First-principles data

crystal	method	remark	result	measured
orthorhombic ScSi (010) on a cubic Cu3NbS4 (110) substrate	r2SCAN+rVV10 with HSE06 band edges	this method failed a lab check: a barrier's change between two metals on one substrate	electron Schottky barrier 0.943 eV; hole Schottky barrier 1.64 eV	-
amorphous ZrO2 on GaN	r2SCAN with hybrid band edges	a learned potential made the glass; this method failed a lab check: barrier for electrons	electron barrier from GaN into ZrO2 1.15 eV	the interface of GaN with ZrO2: conduction band offset = 1.2 eV (ZrO2's edge is the higher, film, ZrO2 by atomic layer deposition, XPS)
CaSi on Ga2AsSb(001)	r2SCAN with HSE06 band edges	this method failed a lab check: a barrier's change between two contacts on one III–V crystal; this method failed a lab check: a barrier's change between two nitrides or other such compounds on Si or Ge	electron Schottky barrier -0.134 eV; hole Schottky barrier 0.546 eV	-
hexagonal YB2 (10-11) on a tetragonal Na2HgO2 (110) substrate, lattice match 4	r2SCAN+rVV10 with HSE06 band edges	this method failed a lab check: a barrier's change between two metals on one substrate	electron Schottky barrier -0.0834 eV; hole Schottky barrier 2.87 eV	-
Hf on a ZnSe (001) substrate	r2SCAN with HSE06 band edges	this method failed a lab check: a barrier's change between two contacts on one III–V crystal; this method failed a lab check: a barrier's change between two nitrides or other such compounds on Si or Ge	electron Schottky barrier 1.02 eV; hole Schottky barrier 1.27 eV	-
cubic YMg (110) on a pyrochlore Ca2Nb2O7 (110) substrate	r2SCAN+rVV10 with HSE06 band edges	this method failed a lab check: a barrier's change between two metals on one substrate	electron Schottky barrier 0.695 eV; hole Schottky barrier 2.23 eV	-
Pt (001)/baddeleyite-structured HfO2 (111) stack	r2SCAN+rVV10 with HSE06 band edges	-	electron Schottky barrier 2.59 eV	Pt on HfO2: Schottky barrier for electrons = 3.3 eV (film, from band gap minus valence band offset, XPS)
Au on a CdZnTe2 (001) substrate	r2SCAN with HSE06 band edges	this method failed a lab check: a barrier's change between two contacts on one III–V crystal; this method failed a lab check: a barrier's change between two nitrides or other such compounds on Si or Ge	electron Schottky barrier 0.675 eV; hole Schottky barrier 0.801 eV	-
fcc Pd (110) on an orthorhombic Bi2O2S (021) substrate	r2SCAN+rVV10 with HSE06 band edges	this method failed a lab check: a barrier's change between two metals on one substrate	electron Schottky barrier -0.0301 eV; hole Schottky barrier 1.37 eV	-
Zn (0001)/1L-GaS	r2SCAN+rVV10 with HSE06 band edges	this method failed a lab check: a barrier's change between two contacts, against spectra	electron Schottky barrier 0.653 eV; hole Schottky barrier 2.62 eV	-
α-Pt2Si (112) on a tetragonal CdZnTe2 (100) [zincblende (110)] substrate	r2SCAN+rVV10 with HSE06 band edges	this method failed a lab check: a barrier's change between two metals on one substrate	electron Schottky barrier 0.823 eV; hole Schottky barrier 0.706 eV	-
tetragonal YSi2 (001) on a tetragonal Si3Ge (110) [diamond structure (100)] substrate	r2SCAN+rVV10 with HSE06 band edges	this method failed a lab check: a barrier's change between two metals on one substrate	electron Schottky barrier 0.317 eV; hole Schottky barrier 0.508 eV	-
bcc K (100) on a rock-salt LiF (100) substrate	r2SCAN+rVV10 with HSE06 band edges	this method failed a lab check: a barrier's change between two metals on one substrate	electron Schottky barrier 3.91 eV; hole Schottky barrier 7.94 eV	-
monolayer ZrSe2 on Ta(110)	r2SCAN+rVV10 with HSE06 band edges	the sheet didn't stay whole; this method failed a lab check: a barrier's change between two contacts, against spectra	electron Schottky barrier 0.444 eV; hole Schottky barrier 0.598 eV	-
Pd (110)/1L-MoSi2N4	r2SCAN+rVV10 with HSE06 band edges	this method failed a lab check: a barrier's change between two contacts, against spectra	electron Schottky barrier 0.450 eV; hole Schottky barrier 1.93 eV	-
body-centered tetragonal In (101) on a tetragonal PbTiO3 (100) substrate	r2SCAN+rVV10 with HSE06 band edges	this method failed a lab check: a barrier's change between two metals on one substrate	electron Schottky barrier 0.413 eV; hole Schottky barrier 2.44 eV	-